First-principles data

| Compound | Space group | Case | Method | Remark | Result |
|---|---|---|---|---|---|
| β-trisilicon tetranitride | - | Si_{N}-V_{N} pair, on the N site with 3 Si neighbours at a mean 1.74 Å and the N site with 3 Si neighbours at a mean 1.74 Å, net spin 0 μB at charge 0 and 1 μB at charge -1, in a metastable form at charge 0 | DD-r2SCAN | one charge is never the lowest (negative U); such values missed their lab check | relaxation energy (charge 0, from the geometry of charge -1) 0.76 eV; Huang Rhys factor (charge 0, from the geometry of charge -1) 18; effective phonon energy (charge 0, along the 0/-1 configuration coordinate) 34 meV; relaxation energy (charge -1, from the geometry of charge 0) 0.78 eV; Huang Rhys factor (charge -1, from the geometry of charge 0) 19; effective phonon energy (charge -1, along the 0/-1 configuration coordinate) 32 meV |
| α-quartz SiO2 | P3221 | Re on Si's site, net spin 2 μB at charge +1 and 1 μB at charge 0 | HISS | such values missed their lab check | relaxation energy (charge +1, from the geometry of charge 0) 1.40 eV; Huang Rhys factor (charge +1, from the geometry of charge 0) 52; effective phonon energy (charge +1, along the +1/0 configuration coordinate) 22 meV; relaxation energy (charge 0, from the geometry of charge +1) 1.55 eV; Huang Rhys factor (charge 0, from the geometry of charge +1) 45; effective phonon energy (charge 0, along the +1/0 configuration coordinate) 29 meV |
| sinoite (disilicon dinitride oxide) | - | V_{O} defect, net spin 0 μB at charge +2 and 1 μB at charge +1 | HISS | one charge is never the lowest (negative U); such values missed their lab check | relaxation energy (charge +2, from the geometry of charge +1) 2.18 eV; Huang Rhys factor (charge +2, from the geometry of charge +1) 69; effective phonon energy (charge +2, along the +2/+1 configuration coordinate) 29 meV; relaxation energy (charge +1, from the geometry of charge +2) 2.35 eV; Huang Rhys factor (charge +1, from the geometry of charge +2) 62; effective phonon energy (charge +1, along the +2/+1 configuration coordinate) 35 meV |
| baddeleyite-type hafnium(IV) oxide | - | Au_{Hf} defect, net spin 1 μB at charge -2 and 0 μB at charge -3 | HSE06 | it has rearranged away from the named sites; such values missed their lab check | relaxation energy (charge -2, from the geometry of charge -3) 2.13 eV; relaxation energy (charge -3, from the geometry of charge -2) 1.64 eV |